Computed values

Q: What does hybrid DFT (HSE06) give for W incorporated on the Hf sublattice next to Y incorporated on the Hf sublattice (W_Hf–Y_Hf) in monoclinic HfO2 in P21/c, no. 14 (charge 0, spin 1/2, about C1 symmetry, nucleus: W with 7 O at 1.92 to 2.22 Å, part of the defect and with the most spin) (remark: transition-metal guests' couplings missed their lab check; much of the isotropic part may be the PAW potential's error; the PAW potential made test molecules' isotropic parts too large; the orbital term is left out, and may be large; the isotropic part lacks core polarization; in a test radical the isotropic part was over 25% off the all-electron value)?
A: The principal ¹⁸³W hyperfine value (smallest in size) is -101 MHz, the principal ¹⁸³W hyperfine value (middle in size) is -203 MHz and the principal ¹⁸³W hyperfine value (largest in size) is -222 MHz.